Calculated properties

According to r2SCAN meta-GGA, the (110) CoGaGe surface [#216] (11.8-Å-thick slab) has a nearest-neighbor distance averaged over all atoms of 2.392 angstrom, a slab thickness d between the centres of the outermost atoms of 9.851 angstrom and a shortest interatomic contact of 2.367 angstrom. According to r2SCAN meta-GGA, the (001) Ta5Ru6Cu surface [#71] (19.7-Å-thick slab) has a nearest-neighbor distance averaged over all atoms of 2.630 angstrom, a slab thickness d between the centres of the outermost atoms of 17.90 angstrom and a shortest interatomic contact of 2.507 angstrom. At the r2SCAN meta-GGA level, the (100) Ga3PAs2 surface [#5] (11.8-Å-thick slab) shows a nearest-neighbor distance averaged over all atoms of 2.383 angstrom, a slab thickness d between the centres of the outermost atoms of 10.50 angstrom and a shortest interatomic contact of 2.323 angstrom. According to r2SCAN meta-GGA, the (110) Zr2Ti2CrN5 surface [#107] (8.7-Å-thick slab) (remark: not the ground state) has a nearest-neighbor distance averaged over all atoms of 2.062 angstrom, a slab thickness d between the centres of the outermost atoms of 6.846 angstrom and a shortest interatomic contact of 1.937 angstrom.